{"formula": "Ag3Au3In", "sg": "R3", "case": "start: r²SCAN", "xc": "G0W0@r2SCAN", "G0W0 electron lifetime at 2 eV [fs]": 15.0, "hot-electron inelastic mean free path at 2 eV calculated with G0W0 [nm]": 16.5, "τh at 2 eV (G₀W₀) [fs]": 16.9, "hole λ_inel (2 eV, G₀W₀) [nm]": 15.2, "hot-electron inelastic mean free path at 5 eV calculated with G0W0 [nm]": 3.6}
{"formula": "Ti3N", "sg": "R-3c", "xc": "G0W0@r2SCAN", "G0W0 electron lifetime at 2 eV [fs]": 3.9, "hot-electron inelastic mean free path at 2 eV calculated with G0W0 [nm]": 1.0, "hot-electron inelastic mean free path at 5 eV calculated with G0W0 [nm]": 0.2, "τh at 2 eV (G₀W₀) [fs]": 2.5, "hole λ_inel (2 eV, G₀W₀) [nm]": 0.5}
{"formula": "CdIn", "sg": "R-3m", "xc": "G0W0@r2SCAN", "G0W0 electron lifetime at 2 eV [fs]": 12.7, "hot-electron inelastic mean free path at 2 eV calculated with G0W0 [nm]": 19.0, "hot-electron inelastic mean free path at 5 eV calculated with G0W0 [nm]": 4.3, "τh at 2 eV (G₀W₀) [fs]": 13.2, "hole λ_inel (2 eV, G₀W₀) [nm]": 17.9}
{"formula": "ScCl (scandium monochloride)", "sg": "R-3m", "xc": "G0W0@r2SCAN", "G0W0 electron lifetime at 2 eV [fs]": 1.8, "hot-electron inelastic mean free path at 2 eV calculated with G0W0 [nm]": 0.5, "hot-electron inelastic mean free path at 5 eV calculated with G0W0 [nm]": 0.3, "τh at 2 eV (G₀W₀) [fs]": 1.4, "hole λ_inel (2 eV, G₀W₀) [nm]": 0.4}
{"formula": "MgCu3", "sg": "Pm-3m", "xc": "G0W0@r2SCAN", "G0W0 electron lifetime at 2 eV [fs]": 11.0, "hot-electron inelastic mean free path at 2 eV calculated with G0W0 [nm]": 13.5, "hot-electron inelastic mean free path at 5 eV calculated with G0W0 [nm]": 2.9, "τh at 2 eV (G₀W₀) [fs]": 22.8, "hole λ_inel (2 eV, G₀W₀) [nm]": 4.4}
{"formula": "Y3Te4", "sg": "R-3m", "case": "start: r²SCAN", "xc": "G0W0@r2SCAN", "G0W0 electron lifetime at 2 eV [fs]": 3.4, "hot-electron inelastic mean free path at 2 eV calculated with G0W0 [nm]": 1.0, "τh at 2 eV (G₀W₀) [fs]": 11.1, "hole λ_inel (2 eV, G₀W₀) [nm]": 2.1, "hot-electron inelastic mean free path at 5 eV calculated with G0W0 [nm]": 0.7}
{"formula": "AlB2 (aluminum diboride)", "sg": "P6/mmm", "xc": "G0W0@r2SCAN", "G0W0 electron lifetime at 2 eV [fs]": 18.2, "hot-electron inelastic mean free path at 2 eV calculated with G0W0 [nm]": 24.7, "hot-electron inelastic mean free path at 5 eV calculated with G0W0 [nm]": 4.6, "τh at 2 eV (G₀W₀) [fs]": 25.7, "hole λ_inel (2 eV, G₀W₀) [nm]": 30.1}
{"formula": "CuAl", "sg": "Pm-3m", "xc": "G0W0@r2SCAN", "G0W0 electron lifetime at 2 eV [fs]": 11.6, "hot-electron inelastic mean free path at 2 eV calculated with G0W0 [nm]": 17.9, "hot-electron inelastic mean free path at 5 eV calculated with G0W0 [nm]": 4.4, "τh at 2 eV (G₀W₀) [fs]": 16.9, "hole λ_inel (2 eV, G₀W₀) [nm]": 17.9}